DFT results

Task: estimate the PBE0-D3(BJ)/SMD//B3LYP-D4 result for the breaking of the B-N bond in a cluster model of SiBN, B(OH)2-NHSiH3, on reaction with HF2⁻ in the aqueous phase (plus 3 explicit H2O, etchant conc. 1 M, proceeding associatively) (remark: this method missed its lab check; the change with temperature is unreliable).
Answer: log10 of the Eyring rate per bond in s⁻¹ (80 °C, 1 mol/L of etchant) 0.8

Task: estimate the optB88-vdW//r²SCAN+rVV10 result for the reaction SiMe2(nOct)(NMe2) → SiC11H26N* + CH3* (SiMe2(nOct)(NMe2) = (dimethylamino)dimethyl(octyl)silane) on clean W(110) surface (cell footprint 1.48 nm²) (remark: not checked against measurements).
Answer: reaction energy (from the separated reactants to the adsorbed products, with the surface annealed) -2.83 eV

Q: What does HSE06 (relaxed in HSE06) give for F_O in amorphous In-Ga-Zn-O (In:Ga:Zn = 1:4:1) (O site, first coordination shell in the undefected structure: 2 Ga (1.81, 1.91 Å) + 1 In (2.12 Å)) (remark: a learned potential made the glass; not checked against measurements; one site in one model)?
A: The transition level below conduction band (+1/-1) is -0.79 eV.

Q: What does ωB97M-V/C-PCM//B3LYP-D4 give for the aqueous cleavage of the Si-O bond of SiF2-O in the ring SiF2O(SiH2O)3 (a cluster model of SiO2) by HF with H3O⁺ (microsolvated by 3 additional H2O, c(preassociated etchant) = 1 mol/L, associative path) (remark: this method missed its lab check; in ωB97M-V/SMD it lies below a neighboring minimum, so is no barrier from that side)?
A: The Gibbs energy of the second transition state relative to the separated reactants (H transfer, 25 °C) is 60.1 kJ/mol and the Gibbs energy of the third transition state relative to the separated reactants (Si-O breaks, 25 °C) is 46.6 kJ/mol.

Q: What does HSE give for a vacancy of B in BN (F-43m) (in its lowest form at each charge) (remark: not checked against measurements)?
A: The lowest principal value of the elastic dipole (positive if it expands the crystal) (charge -2, Fermi level at the valence band top) is 0.2 eV, the middle principal value of the elastic dipole (positive if it expands the crystal) (charge -2, Fermi level at the valence band top) is 9.5 eV and the highest principal value of the elastic dipole (positive if it expands the crystal) (charge -2, Fermi level at the valence band top) is 9.5 eV.

Task: estimate the HSE result for polar orthorhombic (Pca21) HfO2 with Cd on 3.12% of the cation sites and compensating vacancies on 1.56% of the O sites (stress-free, one quasi-random Hf31CdO63 cell) (remark: not checked against measurements).
Answer: lattice constant a 5.247 Å, lattice constant b 5.036 Å and lattice constant c 5.080 Å

Task: estimate the ωB97M-V/SMD//B3LYP-D4 result for rupture of the Si–O bond of Si(OH)3-OSiH3 (a molecular model of SiO2) on water attack assisted by 1,2-diaminoethane in aqueous medium (plus 3 explicit H2O, etchant conc. 1 M, proceeding associatively) (remark: this method missed its lab check; the change with temperature is unreliable).
Answer: Gibbs energy barrier at 80 °C (largest rise from the reactants or any minimum reached first) 61.0 kJ/mol and log10 of the Eyring rate per bond in s⁻¹ (80 °C, 1 mol/L of etchant) 3.8

Task: estimate the optB88-vdW//rev-vdW-DF2 result for the reaction Co(tmeda)Cl2* + SiI3* → Co(tmeda)Cl* + SiClI3* on Co/Si-terminated CoSi(100) (tmeda: tetramethylethylenediamine) (remark: this method puts whole depositions too far uphill; an adsorbate has partly split).
Answer: reaction energy (each species adsorbed separately) 0.40 eV

Task: estimate the HSE06-D3(BJ)//r²SCAN+rVV10 with a ωB97M-V cluster correction result for the etch step (*O)2SiF2 + CH3F(g) → (*O)SiF3 + *OCH3 (CH3F breaking the Si-O back bond; once the site has reacted with 1 HF) on low-cristobalite SiO2(101) carrying 4.9 single silanol (≡Si–OH) sites per nm² (computational cell spanning 1.63 nm² in the surface plane) (remark: r2SCAN+rVV10 missed its lab check on barriers).
Answer: activation barrier (from the adsorbed state) 2.72 eV, transition-state energy (relative to the separated reactants) 2.30 eV and reverse barrier 2.55 eV

Task: estimate the LAK on r²SCAN geometries result for an In atom (neighbours O at 2.10, 2.12, 2.15, 2.30 and 2.44 Å; nearest metal Ga at 3.16 Å; 4.57 Å from the defect) at an O vacancy (charge +1; the missing O was bonded to 1 In, 1 Ga and 1 Zn; nearest metals Ga at 1.7 Å, In at 1.9 Å, Zn at 2.0 Å, Ga at 3.2 Å and Zn at 3.5 Å) in amorphous oxide with a metal composition of In:Ga:Zn = 2:1:1 (remark: not checked against measurements; a learned potential made the glass; the isotropic part lacks core polarization; this form is never the stable one in HSE06).
Answer: isotropic ¹¹⁵In hyperfine coupling 130 MHz, principal ¹¹⁵In hyperfine value (smallest in size) 123 MHz, principal ¹¹⁵In hyperfine value (middle in size) 124 MHz and principal ¹¹⁵In hyperfine value (largest in size) 143 MHz

Q: What does PBEsol on r²SCAN+rVV10 geometries give for Ruddlesden-Popper-type Ca4Sn3O10 (P21/c, zero stress, ideal RP cell axes, a ≤ b) (remark: not checked against measurements; the Ruddlesden-Popper cell can't hold tilts that may lower it)?
A: The mean Born effective charge of Ca along a is 2.39 e, the mean Born effective charge of Ca along b is 2.39 e, the mean Born effective charge of Ca along c is 2.48 e, the mean Born effective charge of Sn along a is 4.23 e, the mean Born effective charge of Sn along b is 4.23 e and the mean Born effective charge of Sn along c is 3.90 e.

Task: estimate the HSE06 (relaxed in HSE06) result for interstitial H in amorphous In-Zn oxide (In:Zn = 1:3) (mean over sites, Fermi level at the conduction band minimum, against ½H2) (remark: a learned potential made the glass; not checked against measurements; some of its traps are shallow in r2SCAN, and may ionise in a larger cell).
Answer: formation energy (charge -1) 1.10 eV and formation energy (charge -1, counting only the hydride at -1) 1.33 eV

Q: What does PBE0-D3(BJ)//ωB97X-D3(BJ) give for gaseous CMe2 (name: dimethylcarbon) (remark: this method's mean absolute error is over its lab check's limit; a ground state's spin is unsure)?
A: The adiabatic electron affinity is 0.40 eV.

Task: estimate the rev-vdW-DF2 result for the band of the O-H stretch of hydrogen-bonded OH2 bonded to Al (the 3rd highest in wavenumber of 6 such; one mode per cell) on AlN(0001), with OH on three in four of the top Al atoms and H2O on the rest (1.0 nm² cell) (remark: the slab has an unscreened polarization field).
Answer: mean length of the stretching bonds 1.023 Å

Task: estimate the DD-RSH-CAM result for an indium substitutional on lead (InPb) in ordered PbZr0.5Ti0.5O3 (R3m, no. 160) (Wyckoff 3a site, 9-fold coordinated by O, mean neighbour distance 2.77 Å).
Answer: distance from the In atom to its nearest neighbour, O (charge +1) 2.25 Å, displacement of the In atom from the lattice site (charge +1) 0.17 Å, distance from the In atom to its nearest neighbour, O (charge 0) 2.22 Å, displacement of the In atom from the lattice site (charge 0) 0.62 Å, distance from the In atom to its nearest neighbour, O (charge -1) 2.60 Å and displacement of the In atom from the lattice site (charge -1) 0.10 Å

Q: What does PBEsol on r²SCAN+rVV10 geometries give for NaCl-type MgO with 4 Be substituted for Mg per 16 formula units ((111)-oriented film, +1% biaxial epitaxial strain, one SQS supercell, P1 symmetry, apc ≤ bpc ≤ cpc) (remark: this method missed its lab check; for one orientation of the dopants)?
A: The optical permittivity along a is 3.18, the optical permittivity along b is 3.19 and the optical permittivity along c is 3.17.

Q: What does transition-state theory on rev-vdW-DF2//r²SCAN+rVV10 give for the reaction O-H* + MoO2Cl2 → O-MoO2Cl* + HCl at a full inhibitor layer of acetic acid (bound by AcOH + OH* → C2H3O2* + H2O; 3.9 per nm²), less one molecule per cell, on a-Ta2O5 with an OH site density of 4.7 sites/nm² (surface cell area 1.27 nm², p = 10 Pa) (remark: not checked against measurements; from a constrained structure, not a true saddle; one patch of a glass that a learned potential made; the slab has a lower form; with estimated vibrations)?
A: The Arrhenius activation energy of the reaction from the adsorbed state (400 °C) is 1.28 eV, the log10 of the rate constant of the reaction from the adsorbed state in s⁻¹ (400 °C) is 3.6 and the log10 of the reaction probability per collision (400 °C) is -4.4.

Q: What does rev-vdW-DF2 give for solid Ru(C12H21O)(C5Me5) (C12H21O has SMILES C=C(C=C([O-])C(C)(C)C)C(C)(C)C) (crystallizing as discrete molecules in P212121, with Z = 4 for the primitive cell)?
A: The density is 1.372 g/cm³, the shortest lattice constant is 11.441 Å, the middle lattice constant is 13.083 Å and the longest lattice constant is 13.502 Å.

Task: estimate the detailed balance with unit sticking on rev-vdW-DF2 result for AlCl2I adsorbed on Al/Sc-terminated Al3Sc(111) (remark: this method missed its lab check on binding energies; some starts fell apart, so it may be short-lived).
Answer: log10 of the desorption rate constant in s⁻¹ (200 °C) -5.8, log10 of the desorption rate constant in s⁻¹ (300 °C) -1.9 and log10 of the desorption rate constant in s⁻¹ (400 °C) 0.8

Task: estimate the r²SCAN+rVV10+SOC result for substrate-free 1L-GaTe with one adsorbed H atom (remark: the same atoms are lower as another defect; such values missed their lab check).
Answer: transition level above valence band (+1/0) 0.98 eV, transition level below conduction band (+1/0) 0.73 eV, transition level relative to the vacuum level (+1/0) -4.43 eV, transition level above valence band (0/-1) 1.40 eV, transition level below conduction band (0/-1) 0.31 eV and transition level relative to the vacuum level (0/-1) -4.00 eV

Task: estimate the r²SCAN-D4//ωB97X-D3(BJ) result for the reactant complex of the gas-phase reaction Mo(CO)5 + Si(OH)2(OSiH3)2 → MoH(OSi(OH)(OSiH3)2)(CO)5 (singlet; second reactant: a molecular model of a geminal silanol; surface modeled: silica) (remark: not checked against measurements).
Answer: enthalpy at 298 K relative to the separated reactants -91.9 kJ/mol

Q: What does PBE0-D3(BJ)//ωB97X-D3(BJ) give for the gas-phase dissociative electron attachment e⁻ + ReI4 → ReI3⁻ + I (remark: not checked against measurements)?
A: The thermochemical threshold energy at 0 K is -0.56 eV.

Q: What does GGA-PBEsol give for the band of the symmetric Ge-H stretch of GeH3 bonded to Ge (one mode per cell) at the reacting site after the step Ge2H6(g) → GeH3* + GeH3* (at neighbouring atoms of two dimers in one row (bare Si and bare Ge)) on otherwise H-covered Si(001)-2×1 (2.4 nm² cell) (remark: the product may have lower forms)?
A: The mean length of the stretching bonds is 1.537 Å.

Q: What does LAK on r²SCAN geometries give for an O atom (bonded to 3 In at 2.07 to 2.11 Å) in amorphous oxide with a metal composition of In:Ga:Zn = 2:2:1 (no defects, quench #8) (remark: such values missed their lab check; a learned potential made the glass)?
A: The quadrupole coupling C_Q of ¹⁷O is 3.39 MHz.